splitting of surface-bound Al(N(CH3)3) into Al and N(CH3)3 adsorbates on an Al3Ti(110) slab terminated by a layer of aluminum by harmonic transition-state theory on RPBE//rev-vdW-DF2 => log10(k_f/s⁻¹) at 200 °C 9.9, log10(k_f/s⁻¹) at 300 °C 10.6, log10(k_f/s⁻¹) at 400 °C 11.0, log10 of the site-normalized backward rate constant in s⁻¹ at unit coverages, 300 °C 10.4
Co(0001) (clean surface), reaction Ru(EtCp)2 → Ru(EtCp)* + EtCp* (Ru(EtCp)2 = bis(ethylcyclopentadienyl)ruthenium) at a full inhibitor layer of acetic acid (bound by AcOH → C2H3O2* + ½ H2; 6.8 per nm²), less one molecule per cell,, surface cell area 1.47 nm² by r2SCAN+rVV10 (remark: not checked against measurements; from a constrained structure, not a true saddle; the inhibitors move aside, over an unknown barrier) => ΔE_TS (vs. separated reactants) 4.01 eV, activation barrier from the adsorbed state 4.39 eV, shift of the transition-state energy by the inhibitor, inhibited less uninhibited surface, each at its best site 4.62 eV
gaseous SnF4(PMe3), name: tetrafluoro(trimethylphosphine)tin by PBE0-D3(BJ)//ωB97X-D3(BJ) (remark: not checked against measurements) => IP_vert 10.30 eV, adiabatic ionisation potential (AIP) 8.87 eV, EA (adiabatic) 1.24 eV, anion VDE 2.65 eV
W(110) (clean surface), reaction BuNH2 → C4H10N* + H* (by C-H scission; BuNH2 = butylamine), in-plane cell area 1.13 nm², pressure of the gas 10 Pa by transition-state theory on rev-vdW-DF2//r2SCAN+rVV10 (remark: this method missed its lab check on sticking probabilities) => Arrhenius E_a of the reaction from the adsorbed state at 250 °C 0.43 eV, lg(k/s⁻¹) for the reaction starting from the adsorbed state, 250 °C 8.2, log10(k_rev/s⁻¹) at 250 °C 2.9, log10 of the reaction probability at 250 °C 0.0
AlSb, Zn_Al, q = -1, n_def = 1 × 10²⁰ cm⁻³, no scattering by free carriers by HSE06 (partly with r2SCAN force constants) + T-matrix and Boltzmann transport (remark: the same calculation in r2SCAN missed its lab check on dopants that give free carriers) => average phonon-defect scattering rate at 0.5 THz due to the mass difference only 0.0064 ns⁻¹, average phonon-defect scattering rate at 1 THz due to the mass difference only 0.14 ns⁻¹, average phonon-defect scattering rate at 1.5 THz due to the mass difference only 1.8 ns⁻¹, average phonon-defect scattering rate at 2 THz due to the mass difference only 8.5 ns⁻¹, average phonon-defect scattering rate at 3 THz due to the mass difference only 5.6 ns⁻¹
amorphous InGaZnO_x (In/Ga/Zn molar ratio 2/2/1), O atom (bonded to 4 In at 2.00 to 2.62 Å), defect-free quenched configuration #4 by r2SCAN meta-GGA (remark: such values missed their lab check; a learned potential made the glass) => oxygen-17 quadrupolar coupling C_Q 4.35 MHz, asymmetry parameter of the nuclear quadrupole interaction 0.27
gaseous CH2FI⁻, doublet, in loosely held pieces, anion of: fluoroiodomethane by ωB97X-D3(BJ) => Hirshfeld spin population on the F atom 0.13, Hirshfeld spin population on the I atom 0.01
CH3F on Al-terminated gamma-TiAl(110) by rev-vdW-DF2 => nearest-neighbour F_ads–Al_surf distance 2.24 angstrom, d_max(C-H) within the adsorbate 1.10 angstrom, d_C–F of the adsorbed species 1.44 angstrom
bare Si(100), with buckled dimers (p(2×2)) versus methylated amorphous SiO2 (a model of SiOCH), with 2.8 Si-CH3 and 1.4 OH per nm², initial uptake of BCl3 with no inhibitor, precursor at 10 Pa by transition-state theory on rev-vdW-DF2//r2SCAN+rVV10 (no better than guessing on published processes) (remark: this method missed its lab check on sticking probabilities; first steps on ideal surfaces, not a film's selectivity; one patch of a glass that a learned potential made; the limits are for a further step that takes 1 s or no time; the slab may have a lower form; this approach missed its lab check on selectivity; uptake on bare Si may be too high) => decadic logarithm of the rate of uptake on adsorbate-free Si normalised to that on SiOCH (lower bound, 500 °C) 2.3, decadic logarithm of the rate of uptake on adsorbate-free Si normalised to that on SiOCH (lower bound, 600 °C) 0.6, upper-bound log10 relative uptake rate on clean, unpassivated Si with respect to SiOCH at 500 °C 5.0, upper-bound log10 relative uptake rate on clean, unpassivated Si with respect to SiOCH at 600 °C 4.8
α-quartz SiO2 (No. 154), Pb_Si, energetically preferred configuration in each charge state by HSE06 hybrid DFT (remark: a doubtful state; it may have changed its form; not checked against measurements) => strain-induced shift in formation energy under -2% in-plane biaxial strain on (001), q = -2, E_F = E_VBM 303 meV
amorphous InGaZnO_x (In/Ga/Zn molar ratio 5/1/6), hydroxyl's O at interstitial H (charge +1) by r2SCAN with half a core hole (remark: such values missed their lab check; a learned potential made the glass; some sites include a lasting rearrangement of the glass) => O K-edge XAS onset energy averaged over 16 sites (at a cross section of 0.25 Mb, broadened by 1 eV, aligned to the experimental ZnO peak) 533.24 eV, minimum O K-edge absorption onset over 16 sites (cross-section threshold 0.25 Mb, 1 eV broadening, calibrated to the measured ZnO peak) 532.51 eV, upper end of the range of oxygen K-edge onsets across 16 sites (defined at 0.25 Mb, 1 eV spectral broadening, energy axis calibrated with the measured ZnO peak) 533.79 eV, 1σ width of the distribution of O K-edge absorption onset energies over 16 sites 0.41 eV, mean O K-edge leading-edge position at 0.25 Mb for the 8 sites with 2 In and 1 Zn in the first coordination shell (1 eV broadening, calibrated to the experimental ZnO peak position) 533.18 eV, mean O K-edge leading-edge position at 0.25 Mb for the 5 sites with 1 In and 2 Zn in the first coordination shell (1 eV broadening, calibrated to the experimental ZnO peak position) 533.33 eV
single Cu impurity atom in fluorosilicate glass (FSG) (SiOF) with 7% F, charge q = +1, E_F − E_VBM = E_g/2, mean of the per-cell minimum-energy sites by r2SCAN+rVV10 on r2SCAN geometries (remark: not checked against measurements; the glass is a bond-switching model) => E_sol vs. bulk Cu 2.06 eV, E_sol vs. isolated Cu atom -2.07 eV
a-Al2O3 (7.2 OH/nm²), surface O atom (bonded to H and Al, and to Ge of the adsorbate; 0.1 Å below the adsorbate-free surface's top heavy atom) beside intact adsorbed GeCl4, adsorbed at an areal density of 0.90/nm² by r2SCAN on r2SCAN+rVV10 geometries (remark: one small patch, and a learned potential made the glass; the surface is metastable, as it has a lower form; a bond of the surface opens) => atoms-in-molecules (AIM) charge on O in the ground state -1.38 e, q_Bader(O) with the core hole (hole charge included) -0.89 e
CCHCHCHCHC adsorbate on Ir(111) by rev-vdW-DF2 => Bader charge on the adsorbate (net) -0.74 e, adsorption-induced work function change at a coverage of one adsorbate per 1.03 nm² -0.92 eV, upper end of the adsorbate's harmonic vibrational spectrum 3033 cm-1
bare TiN(100), tricarbonyl(trimethylenemethane)ruthenium adsorbed on a full inhibitor layer of benzenethiol (bound by PhSH → C6H5S* + ½ H2; 2.8 per nm²), less one molecule per cell,, 1.78 nm² cell by optB88-vdW//r2SCAN+rVV10 (remark: not checked against measurements; its electronic state is in doubt) => adsorption energy of the intact molecule, negative when bound -1.14 eV
low-density a-InGaZnO4 (ρ = 4.75 g/cm³), mean spectrum of 8 random O atoms, sample 3, generated by quenching, no defect introduced, smeared by 1 eV, energy axis anchored to the peak position measured for ZnO by LAK with a full core hole on r2SCAN geometries (remark: not checked against measurements; a learned potential made the glass) => X-ray absorption cross section at the single peak of the oxygen K edge 0.91 Mb
ZrB2(0001)/w-Al0.67Sc0.33N(0001)/ZrB2(0001) junction in short circuit with B termination of both electrodes, 8 cation planes thick, ordered alloy with zigzag chains of the rarer cation, AlB2-type ZrB2 strained to fit the film, abrupt single-domain model, planes counted from the interface that the polarization points away from by r2SCAN+rVV10 (remark: not checked against measurements) => out-of-plane polar off-centering of cations relative to anions in cation plane 7 0.53 angstrom, out-of-plane polar off-centering of cations relative to anions in cation plane 8 0.55 angstrom
amorphous In-Ga-O with In:Ga = 1:1, O atom (bonded to 3 Ga; 2.81 Å from the defect) at an O vacancy holding two H (charge 0; as two H on metals; the missing O was bonded to 1 In and 2 Ga; nearest metals Ga at 1.8 Å, In at 2.1 Å, Ga at 2.9 Å, Ga at 3.0 Å and Ga at 3.3 Å) by r2SCAN meta-GGA (remark: not checked against measurements; a learned potential made the glass; includes a lasting rearrangement of the glass; with the core hole its sign may differ) => initial-state O 1s core-level binding energy shift relative to the O average in the defect-free film -0.15 eV, initial-state chemical shift of the O 1s XPS binding energy from the same atom's defect-free value 0.01 eV
gas-phase reaction Al(dmap)(CH3)2 → Al(CH3N(CH2)CH2CH(CH3)O)(CH3) + CH4, dmap: 1-dimethylamino-2-propoxide by r2SCAN+rVV10//PBE0-D3(BJ) (remark: not checked against measurements) => ΔH_r(T = 298 K) 101.3 kJ mol⁻¹
gas-phase dissociation AlCpCl2 → AlCpCl + Cl by CCSD(T)//ωB97X-D3(BJ) (remark: not checked against measurements) => bond strength (BDE, 0 K) 4.84 eV
single Re atom on freestanding 1T-SnS2 monolayer with two S vacancies at nearest sites on opposite faces, transition state for permeation through the layer by r2SCAN+rVV10 (remark: the top is a crossing of two electronic states) => out-of-plane distance from the centre plane of the sheet 0.89 angstrom, Bader charge of Re 0.41 e, Hirshfeld magnetic moment of Re 0.62 μB, total magnetic moment 1 μB, distance of closest approach between Re and S atoms 2.22 angstrom, distance of closest approach between Re and Sn atoms 2.73 angstrom
Ge (No. 227), (111) coherent twin boundary, 2% biaxial compressive strain in the plane, periodic repeat of 36 Å by TASK on r2SCAN geometries (remark: not checked against measurements; a shift away from the gap comes only from the repetition) => computed decrease in band gap -0.038 eV, ΔE_VBM (E_VBM minus that of the perfect crystal) 0.018 eV, CBM shift relative to the perfect crystal 0.056 eV
Al/Ir-terminated IrAl(110) with adsorbed IrCl(CO)3 by rev-vdW-DF2 (remark: some starts fell apart, so it may be short-lived) => nearest-neighbour Ir_ads–Al_surf distance 2.59 angstrom, minimum Ir-Ir bond length between adsorbate and surface 2.80 angstrom, nearest-neighbour C_ads–Ir_surf distance 2.00 angstrom, nearest-neighbour C_ads–Al_surf distance 2.38 angstrom, nearest-neighbour O_ads–Al_surf distance 2.03 angstrom, nearest-neighbour Cl_ads–Ir_surf distance 2.51 angstrom
charge-compensated Gd-doped tetragonal Hf0.5Zr0.5O2 (P42/nmc) with Gd on 18.8% of cation sites and vacancies on 4.69% of O sites, stress-free, Hf13Zr13Gd6O61 SQS supercell, one configuration by r2SCAN+rVV10 (remark: not checked against measurements; the tetragonal cell is distorted, and is tetragonal only on average; nearer to cubic than to tetragonal) => shortest axis of the pseudocubic unit cell 5.141 angstrom, middle pseudocubic lattice parameter 5.151 angstrom, longest edge of the pseudocubic cell 5.153 angstrom